Calculated properties

Cu2GeSeS2 (Cc)
functional: r2SCAN+D3(BJ)-ATM
remark: doubtful: the gap is so narrow that the bands may be inverted
directionally averaged hole effective mass (harmonic mean): 0.171 m₀

MoSSe (R3m)
functional: LDA
directionally averaged hole effective mass (harmonic mean): 1.019 m₀

Sn2SiTeSe2S (Cm)
functional: GGA-PBEsol
directionally averaged hole effective mass (harmonic mean): 0.195 m₀

In2AlGa3Sb3As3 (P1)
functional: TASK
directionally averaged hole effective mass (harmonic mean): 0.115 m₀
median photon energy of the optical transitions: 4.342 eV

Li3K2CsSe3O12 (Imm2)
functional: GGA-PBEsol
remark: doubtful: the cell's symmetry or starting geometry may have kept it from a lower structure
directionally averaged hole effective mass (harmonic mean): 2.311 m₀

CrAsSe (P213)
functional: GGA-PBEsol
directionally averaged hole effective mass (harmonic mean): 0.476 m₀
G_Hill: 57.67 GPa
modulus of elasticity (Hill average): 145.1 GPa
C11: 198.0 GPa
C12: 50.73 GPa
C44: 48.93 GPa

Li2AgNaRb4Te4 (I-42m)
functional: HSE
remark: doubtful
directionally averaged hole effective mass (harmonic mean): 0.822 m₀

K2BeGeCl6 (R3)
functional: optB86b-vdW
directionally averaged hole effective mass (harmonic mean): 4.465 m₀

ZrSHCl (R3m), isolated sheet, 2 monolayers
functional: rev-vdW-DF2
directionally averaged hole effective mass (harmonic mean): 0.626 m₀

ordered Sr0.5Ca0.5Mg2Al2N4 (P1)
functional: GGA-PBEsol
directionally averaged hole effective mass (harmonic mean): 1.170 m₀
median photon energy of the optical transitions: 6.548 eV
enthalpy of mixing ΔH_mix from the Cm end members CaMg2Al2N4 and SrMg2Al2N4: 3.098 meV/atom

ordered In0.2Al0.8As0.4Sb0.6 (Cm)
functional: rMS-RPBEl
remark: doubtful
directionally averaged hole effective mass (harmonic mean): 0.204 m₀

NaZn2GaO4 (I-42m)
functional: LDA
directionally averaged hole effective mass (harmonic mean): 0.695 m₀

InSbSe (Cm)
functional: rev-vdW-DF2
directionally averaged hole effective mass (harmonic mean): 0.455 m₀

AgNCS (P21/m)
functional: MS0
remark: doubtful
directionally averaged hole effective mass (harmonic mean): 0.680 m₀

ordered PbS0.75Se0.25 (P21/m)
functional: r²SCAN
remark: doubtful
directionally averaged hole effective mass (harmonic mean): 0.147 m₀

Li3ClI2 (Imm2)
functional: r²SCAN
directionally averaged hole effective mass (harmonic mean): 1.116 m₀